We ran r2SCAN-D4//ωB97X-D3(BJ) on gaseous MoOF3⁻ (triplet, anion of: trifluorooxomolybdenum) (remark: the singlet is spin-contaminated, so the true gap is probably about twice this) and found that its ΔE_elec(singlet − triplet) is 0.25 eV.
We ran B2GP-PLYP-D3(BJ)//ωB97X-D3(BJ) on gaseous Rh(PH3)⁻ (triplet, anion of: (phosphine)rhodium) (remark: the singlet is spin-contaminated, so the true gap is probably about twice this; a ground state's spin is unsure; more diffuse functions might bind the anion more) and found that its ΔE_elec(singlet − triplet) is 0.07 eV.
When gaseous RuMe3⁺ (triplet, cation of: trimethylruthenium) is calculated with PBE0-D3(BJ)//ωB97X-D3(BJ) (remark: the singlet is spin-contaminated, so the true gap is probably about twice this), the ΔE_elec(singlet − triplet) is 0.37 eV.
We ran PBE0-D3(BJ)//ωB97X-D3(BJ) on gaseous IrCp(OH2) (name: aqua(cyclopentadienyl)iridium) (remark: a ground state's spin is unsure) and found that its ΔE_elec(singlet − triplet) is 0.21 eV.
We ran PBE0-D3(BJ)//ωB97X-D3(BJ) on gaseous IrF(CO) (name: carbonylfluoroiridium) (remark: the singlet is spin-contaminated, so the true gap is probably about twice this) and found that its ΔE_elec(singlet − triplet) is 0.23 eV.
We ran PBE0-D3(BJ)//ωB97X-D3(BJ) on gaseous NMe2⁺ (triplet, cation of: dimethylaminyl radical) (remark: a ground state's spin is unsure; the ion is taken intact, though it has a lower isomer) and found that its ΔE_elec(singlet − triplet) is 0.21 eV.
When gaseous Pd(OH)⁺ (triplet, cation of: hydroxopalladium) is calculated with r2SCAN-D4//ωB97X-D3(BJ) (remark: the singlet is spin-contaminated, so the true gap is probably about twice this), the ΔE_elec(singlet − triplet) is 0.21 eV.
We ran r2SCAN-D4//ωB97X-D3(BJ) on gaseous SiH⁻ (triplet, anion of: silylidyne radical) (remark: the singlet is spin-contaminated, so the true gap is probably about twice this) and found that its ΔE_elec(singlet − triplet) is 0.17 eV.
We ran ωB97M-V//ωB97X-D3(BJ) on gaseous TiCl2(NMe2)⁻ (triplet, anion of: dichloro(dimethylamido)titanium) (remark: the singlet is spin-contaminated, so the true gap may differ much) and found that its ΔE_elec(singlet − triplet) is 0.17 eV.
We ran r2SCAN-D4//ωB97X-D3(BJ) on gaseous SeBr⁺ (triplet, cation of: selenium monobromide) (remark: the singlet is spin-contaminated, so the true gap is probably about twice this) and found that its ΔE_elec(singlet − triplet) is 0.29 eV.
We ran B2GP-PLYP-D3(BJ)//ωB97X-D3(BJ) on gaseous PtO(OH)⁻ (triplet, anion of: hydroxooxoplatinum) (remark: the singlet is spin-contaminated, so the true gap is probably about twice this) and found that its ΔE_elec(singlet − triplet) is 0.21 eV.
When gaseous CrBr3⁺ (triplet, cation of: chromium tribromide) is calculated with PBE0-D3(BJ)//ωB97X-D3(BJ) (remark: the singlet is spin-contaminated, so the true gap is probably about twice this; a ground state's spin is unsure), the ΔE_elec(singlet − triplet) is 0.53 eV.
When gaseous TaH2⁻ (triplet, anion of: tantalum dihydride) is calculated with PBE0-D3(BJ)//ωB97X-D3(BJ) (remark: the singlet is spin-contaminated, so the true gap is probably about twice this; a ground state's spin is unsure), the ΔE_elec(singlet − triplet) is 0.34 eV.
We ran r2SCAN-D4//ωB97X-D3(BJ) on gaseous V(NMe2)3 (name: tris(dimethylamido)vanadium) (remark: the singlet is spin-contaminated, so the true gap is probably about twice this) and found that its ΔE_elec(singlet − triplet) is 0.43 eV.
When gaseous TaMe4⁻ (triplet, anion of: tetramethyltantalum) is calculated with B2GP-PLYP-D3(BJ)//ωB97X-D3(BJ) (remark: the singlet is spin-contaminated, so the true gap is probably about twice this), the ΔE_elec(singlet − triplet) is 0.21 eV.
When gaseous MoCl2I⁺ (triplet, cation of: dichloroiodomolybdenum) is calculated with B2GP-PLYP-D3(BJ)//ωB97X-D3(BJ) (remark: the singlet is spin-contaminated, so the true gap is probably about twice this), the ΔE_elec(singlet − triplet) is 0.25 eV.
When gaseous PdBr⁺ (triplet, cation of: palladium monobromide) is calculated with ωB97M-V//ωB97X-D3(BJ) (remark: the singlet is spin-contaminated, so the true gap is probably about twice this), the ΔE_elec(singlet − triplet) is 0.10 eV.
We ran B2GP-PLYP-D3(BJ)//ωB97X-D3(BJ) on gaseous Ni(NH2)⁺ (triplet, cation of: amidonickel) (remark: the singlet is spin-contaminated, so the true gap is probably about twice this) and found that its ΔE_elec(singlet − triplet) is 0.29 eV.
We ran r2SCAN-D4//ωB97X-D3(BJ) on gaseous ReO(OMe) (name: methoxooxorhenium) (remark: the singlet is spin-contaminated, so the true gap is probably about twice this) and found that its ΔE_elec(singlet − triplet) is 0.14 eV.
When gaseous ZrBr3⁻ (triplet, anion of: zirconium tribromide) is calculated with ωB97M-V//ωB97X-D3(BJ) (remark: the singlet is spin-contaminated, so the true gap may differ much; a ground state's spin is unsure), the ΔE_elec(singlet − triplet) is 0.02 eV.
We ran r2SCAN-D4//ωB97X-D3(BJ) on gaseous TiMe2 (name: dimethyltitanium) (remark: the singlet is spin-contaminated, so the true gap is probably about twice this) and found that its ΔE_elec(singlet − triplet) is 0.36 eV.
We ran ωB97M-V//ωB97X-D3(BJ) on gaseous TaF(NH2)⁺ (triplet, cation of: amidofluorotantalum) (remark: the singlet is spin-contaminated, so the true gap is probably about twice this; a ground state's spin is unsure) and found that its ΔE_elec(singlet − triplet) is 0.07 eV.
We ran ωB97M-V//ωB97X-D3(BJ) on gaseous Rh(SiH3) (name: (silyl)rhodium) (remark: the singlet is spin-contaminated, so the true gap may differ much) and found that its ΔE_elec(singlet − triplet) is 0.18 eV.
When gaseous W(O)H⁻ (triplet, anion of: hydridooxotungsten) is calculated with PBE0-D3(BJ)//ωB97X-D3(BJ) (remark: the singlet is spin-contaminated, so the true gap is probably about twice this), the ΔE_elec(singlet − triplet) is 0.24 eV.